Within ωB97X-D3(BJ), gaseous Nb(O)H(OiPr)2 (name: hydridodiisopropoxooxoniobium) is found to have a ZPE correction of 5.663 eV. Within ωB97X-D3(BJ), gaseous CrO2(OiPr)2⁺ (doublet, cation of: diisopropoxodioxochromium) (remark: the ion is at best metastable) is found to have a ZPE correction of 5.539 eV.